First-principles data

## CaMgF4 in C2/c, no. 15, neutral missing calcium atom (VCa), 24-atom supercell, referenced to the pure elements
GGA-PBEsol results
formation energy: 13.72 eV

## Ga7As2Sb5 in I-4m2
r2SCAN meta-GGA results
calculated widest gap near the Fermi level: 0.373 eV
calculated gap between filled and empty levels: 0.373 eV

## AlSnS2 in I4/mcm, no. 140
PET-OMat-S (machine-learned potential) results
shear modulus (Hill average): 13.85 GPa
Young's modulus (Hill average): 37.18 GPa
elastic constant C11: 57.39 GPa
elastic constant C12: 37.68 GPa
elastic constant C13: 14.00 GPa
elastic constant C33: 109.0 GPa

## Ag5Pb2O6 in P-31m, Fe substituting for Ag (3-fold site), 1 in 10
GGA-PBEsol results
substitution energy: -1.06 eV

## WVS3Te in P3m1, no. 156, arsenic substituting for sulfur (As_S) (site 5 of 6), 1 out of 18
rMS-RPBEl results
density of states within about 0.4 eV of the Fermi level: 0.296 states/eV per atom
spin polarisation near the Fermi level: -15.13 %
net spin moment of the cell: 2.768 μB
largest spin moment on one atom: 0.895 μB

## Ta2WMn in Pmma, no. 51
AM05 results
formation energy: -0.14 eV/atom

## Co2Ni2Ru3 in Cm, no. 8
r2SCAN meta-GGA results
remark: doubtful
volume: 12.3 Å³/atom

## CsYbS2 in R-3m, (11-20) surface, 5.9 Å film
HSE06 hybrid DFT results
surface energy: 0.61 J/m2

## CuZnF5 in C2/c, no. 15
r2SCAN+D4 results
remark: not the ground state
largest spin moment on one atom: 1.232 μB

## Zr6CoIn2 in P-62m, no. 189, scandium substituting for zirconium (ScZr) (13-fold site), 1 out of 18
optB88-vdW results
remark: doubtful: it includes the strain energy of another functional's geometry
substitution energy: -0.18 eV

## TiNb2As in I-4, no. 82
GGA-PBEsol results
formation energy: -0.56 eV/atom

## GaAl2BP4 in Amm2, no. 38, zinc substituting for aluminum (ZnAl), 1 out of 8
HSE06 hybrid DFT results
calculated widest gap near the Fermi level: 1.472 eV
calculated gap between filled and empty levels: 0.000 eV

## Nb6FeSn2 in P31m, no. 157, antimony substituting for tin (SbSn), 1 out of 6
PBEsol+DMFT results
largest lasting moment of a d shell in the paramagnet: 0.176 μB
largest instantaneous moment of a d shell: 1.793 μB

## Sc4TiO4Se4 in C2/m, no. 12
GGA-PBEsol results
bulk modulus: 88 GPa

## Ba2Se3 in Cmc21, no. 36, calcium substituting for barium (CaBa), 1 out of 12
r2SCAN+D3(BJ) results
substitution energy: 0.60 eV

## CaPbOPo in P4/nmm, no. 129
r2SCAN meta-GGA results
volume: 26.6 Å³/atom

## Ra2AsI in R-3m, no. 166, neutral iodine interstitial (I_i), supercell size: 28 atoms
rev-vdW-DF2 results
remark: doubtful: differences from other cells or methods may come from unequal k-meshes, smearings or other settings
largest spin moment on one atom: 0.270 μB

## Ag4GaSnSb2 in Pmm2
r2SCAN meta-GGA results
density of states within about 0.4 eV of the Fermi level: 0.306 states/eV per atom

## Fe2Ni3Cu(110) surface in P4/mmm, no. 123, slab thickness = 5.3 Å
GGA-PBEsol results
surface energy: 2.60 J/m2

## Zr4PtGa in P4/mcc, (101) surface, 8.4 Å film
GGA-PBEsol results
surface energy: 1.87 J/m2

## Fe5Co2Pd2Ni in P4/mmm, no. 123
AM05 results
density of states within about 0.4 eV of the Fermi level: 0.893 states/eV per atom
spin polarisation near the Fermi level: -55.60 %
largest spin moment on one atom: 2.764 μB

## TaNbMnB4(010) surface in Imm2, no. 44, slab thickness = 4.8 Å
HSE06 hybrid DFT results
remark: doubtful
work function: 4.87 eV

## TiFeNiAl in F-43m, neutral Fe-on-Ti antisite, 32-atom cell, from the pure elements
r2SCAN+rVV10 results
formation energy: 1.01 eV

## LiSr2RuO6 in Fm-3m, no. 225, neutral lithium on the ruthenium site (LiRu), supercell size: 40 atoms
LAK results
density of states within about 0.4 eV of the Fermi level: 0.638 states/eV per atom